Computed values

DFT (r2SCAN) gives the MnP-type NiSi(010) / 4 atomic planes of hcp Ti(0001) / bcc W(110) junction (listed from the bottom up, matched at 3:12:13 surface cells, strained by up to 2.9%, each crystal's close-packed rows turned from the last one's by 13° then 0°) (remark: an idealized interface) an interlayer spacing (between the lower NiSi and the Ti) of 1.94 Å, a minimum Si-Ti distance between the bottom NiSi layer and the Ti layer of 2.49 Å and a minimum Ni-Ti distance between the bottom NiSi layer and the Ti layer of 2.64 Å.
LAK on r2SCAN geometries predicts that an O atom (neighbours Ga at 1.86 Å (which has 4 O), Ga at 1.91 Å (4 O), Zn at 1.97 Å (3 O); 2.43 Å from the defect) at an O vacancy (charge +1; the missing O was bonded to 1 Ga and 3 Zn; nearest metals Zn at 1.9 Å, Zn at 1.9 Å, Ga at 2.0 Å, Zn at 2.1 Å and Zn at 3.7 Å) in amorphous Ga-Zn-O with Ga:Zn = 1:1 (remark: not checked against measurements; a learned potential made the glass; this form is never the stable one in HSE06) has an isotropic component of the ¹⁷O hyperfine tensor of -85.0 MHz, a ¹⁷O hyperfine coupling A_xx (smallest-magnitude principal value) of -76.0 MHz, an intermediate-magnitude principal component of the oxygen-17 hyperfine interaction of -77.0 MHz and a largest-magnitude ¹⁷O A-tensor principal component of -103 MHz.
r2SCAN+rVV10 predicts that the etch step (*O)2SiF2 + Cl2(g) → (*O)SiClF2 + *OCl (Cl2 breaking the Si-O back bond; once the site has reacted with 1 HF) on noncrystalline SiO2 surface with 4.1 OH per 100 Å² (reacting Si: initial d(Si-F) = 1.57, 1.58 Å, d(Si-O) = 1.61, 1.61 Å, 1.61 Å bond broken, 1.45 nm² supercell) (remark: one patch of a glass that a learned potential made; one site of one small amorphous model; the surface is metastable, as it has a lower form) has an outward dipole moment of the cell with the products adsorbed, relative to the unreacted surface of 0.03 e Å.
scalar-relativistic Hartree-Fock gives an isolated system of one neutral tantalum atom and one neutral rhenium atom (ΔE = E_pair − ΣE_atom, lowest electronic state identified) (remark: not checked against measurements) a two-body interaction energy at 0.45 Å separation of 7245.2 eV, a two-body interaction energy at 0.5 Å separation of 5086.7 eV, a two-body interaction energy at 0.6 Å separation of 2571.2 eV, a two-body interaction energy at 0.7 Å separation of 1383.2 eV, a two-body interaction energy at 0.8 Å separation of 780.6 eV and a two-body interaction energy at 0.9 Å separation of 452.5 eV.
PBEsol ΔSCF on r2SCAN+rVV10 geometries predicts that an N atom (bonded to 2 C and Si, and to Ti of the surface; one of 2 alike) of intact adsorbed SiH2(NEt2)2 on bare C54-TiSi2(001) (coverage 0.64 per nm²) (remark: not checked against measurements; the thin slab distorts; the surface is metastable, as it has a lower form; partly dissociated, with a bond stretched by over 18%) has a core-level N 1s binding-energy shift (relative to N bonded to 2 C and Si in gaseous SiH2(NEt2)2, after adding the adsorbate-free surface's work function) of -1.47 eV.
r2SCAN-D4/SMD//B3LYP-D4 predicts that hydrolytic Si–O bond scission by H3O⁺ in aqueous acid for silicon oxynitride modeled as the Si(NH2)3-OSiH3 cluster (3 additional explicit water molecules, 1 M etchant, associative mechanism) (remark: this method missed its lab check) has a ΔG_RC relative to isolated reactants (T = 25 °C) of -21.5 kJ/mol, a Gibbs free energy change at 25 °C from the separated reactants to transition state 1 (Si-O bond-forming step) of -0.3 kJ/mol, a free energy of intermediate 1 (adduct) at 25 °C with respect to the separated reactants of -29.5 kJ/mol, a ΔG(TS2, 3 H transfers) vs. separated reactants at 25 °C of -15.1 kJ/mol, a Gibbs energy ΔG of the 2nd intermediate (addition complex) relative to the infinitely separated reactants at 25 °C of -85.1 kJ/mol and a free-energy change from the separated reactants to the third transition state at 25 °C (formation of the Si-O bond and transfer of 2 H) of -28.8 kJ/mol.
DFT (r2SCAN) predicts that the 14 O atoms (those within 4 Å of the defect) at an O vacancy holding one H (charge -1; as H on metal; the missing O was bonded to 1 Ga and 3 Zn; nearest metals Zn at 1.8 Å, Zn at 1.9 Å, Zn at 2.0 Å, Ga at 3.0 Å and In at 3.3 Å) in non-crystalline InGaZnO4 (remark: not checked against measurements; a learned potential made the glass; it may ionize in a larger cell; metals trap two of the electrons, and in HSE06 such forms are almost never as stable as charge +1; without the cell's charged background, about 0.2 eV higher per unit of positive charge) has an average initial-state O 1s BE shift vs. the same atoms in the defect-free cell of -0.29 eV.
PW6B95-D3(BJ)//ωB97X-D3(BJ) predicts that NbF5 + N2H4 → Nb(NH2NH)F4 + HF (gas-phase protonolysis) (remark: the same calculation in ωB97M-V missed its lab check on activation energies; the saddle lies below the separated products) has a 298 K activation enthalpy for the singlet channel measured from the separated-reactant asymptote of 6.3 kJ/mol.
ωB97M-V without VV10//ωB97X-D3(BJ) gives gaseous Hf(SH)3 (name: tris(sulfanyl)hafnium) a permanent dipole moment of 0.92 D.
ωB97M-V//r2SCAN+rVV10 predicts that the reaction Al* + 3 F* + 2 SiCl4(g) → Al vacancy + AlFCl2(g) + 2 SiFCl3(g) at a top Al atom (originally bonded to 2 O and 2 F) on amorphous Al2O3 surface with an F coverage of 7.2 nm⁻² (1.11 nm² slab cell) (remark: r2SCAN+rVV10 missed its lab check on which materials etch; one patch of a glass that a learned potential made; the surface is metastable, as it has a lower form) has a ΔE_rxn per atom removed (overall reaction) of 2.54 eV.
HSE06 (relaxed in HSE06) gives interstitial H in amorphous In-Ga-Zn oxide (In:Ga:Zn = 1:4:1) (mean over samples) (remark: a learned potential made the glass; not checked against measurements; the RPA puts such levels lower in energy; some of its traps are shallow in r2SCAN, and may ionise in a larger cell) an E_c − E(+1/-1), lowest-energy site for each charge state of -0.25 eV.
transition-state theory with Eckart tunneling on r2SCAN-D4//ωB97X-D3(BJ) predicts that the SiH2N(CH3)2 + H2O abstraction channel of the gas-phase SiH3N(CH3)2 + OH reaction (remark: overstated, as the saddle lies below the reactants) has a base-10 logarithm of the limiting high-pressure rate constant k_∞ in cm³ molecule⁻¹ s⁻¹ at 100 °C of -9.8, a base-10 logarithm of the limiting high-pressure rate constant k_∞ in cm³ molecule⁻¹ s⁻¹ at 200 °C of -10.3, a base-10 logarithm of the limiting high-pressure rate constant k_∞ in cm³ molecule⁻¹ s⁻¹ at 300 °C of -10.6 and a base-10 logarithm of the limiting high-pressure rate constant k_∞ in cm³ molecule⁻¹ s⁻¹ at 400 °C of -10.9.